formula; space group; case; method; remark; result; experiment
monoclinic Sc5ZrP6; C2/m, No. 12; neutral Sc on the P site (Sc_{P}) (site 2 of 2), 36-atom supercell, referenced to the pure elements; r2SCAN+SOC; doubtful: it includes the strain energy of another functional's geometry; energy of formation 5.83 eV; -
orthorhombic ordered NiGe0.25Si0.75; Cmc2_1, No. 36; Al incorporated on the Si sublattice (Al_{Si}) (next to 6 Ni and 2 Si), 16.7% Al-doped; r2SCAN; -; "unit-cell parameter a 6.816 Å; b-axis lattice constant 11.27 Å; c-axis length 5.143 Å; average nearest-neighbor distance at the 8-coordinate dopant site 2.502 Å; relative change in volume per atom 0.818 %"; -
Hf3ZrCo4; R-3m; neutral Co-on-Hf antisite (site 2 of 2), 32-atom cell; PBEsol; -; "near-Fermi-level density of states (DOS, window half-width ≈ 0.4 eV) 0.885 states/eV per atom; spin polarization near the Fermi level -2.73 %; net spin magnetisation per cell 6.075 μB; largest atomic spin magnetic moment 0.759 μB"; -
alpha-LiNbWO6; -; (100) slab, 7.0 Å thick layer; PBEsol; -; "mean nearest-neighbour distance 1.837 Å; height difference between the highest and lowest nuclei in the film 6.880 Å; minimum nearest-neighbour distance 1.751 Å"; -
tetragonal Hf4FeSi; P4/mcc, No. 124; (101) slab, 8.2 Å thick layer; r2SCAN; -; electron work function 3.85 eV; -
orthorhombic Ni2GaGe2; Pmmn, No. 59; (100) slab, 8.0 Å thick layer; SG4; -; electron work function 4.54 eV; -
rhombohedral Hf2Ta2C3; R3m, No. 160; neutral Ta on the Hf site (Ta_{Hf}) (3-fold site), 28-atom supercell, referenced to the pure elements; r2SCAN; -; energy of formation 0.39 eV; -
rhombohedral BaPtGa2; R-3m, No. 166; -; HSE06; -; calculated energy gap 0.00 eV; -
hexagonal SrTe; P6_3/mmc, No. 194; -; r2SCAN; -; "unit-cell parameter a 4.665 Å; c-axis length 8.115 Å; crystallographic density Dx 4.673 g/cm3; mean nearest-neighbour distance 3.372 Å; avg. distance from Sr to its 6 NNs 3.372 Å"; SrTe (rock-salt, Fm-3m): density 4.83 g/cm³
tetragonal Rh3Cu4; I4/mmm, No. 139; -; SevenNet-0 (machine-learned potential); -; "elastic modulus C44 56.58 GPa; Voigt-Reuss-Hill Poisson ratio ν_VRH 0.393"; -
Sr2NH; P-3m1; -; PBEsol; -; volume 19.1 Å³/atom; -
trigonal FeCoAs; P31m, No. 157; Ir incorporated on the Co sublattice (Ir_{Co}), 1 in every 9 substituted; LDA; -; "near-Fermi-level density of states (DOS, window half-width ≈ 0.4 eV) 1.000 states/eV per atom; spin polarization near the Fermi level -58.12 %; net spin magnetisation per cell 20.49 μB; largest atomic spin magnetic moment 2.226 μB"; -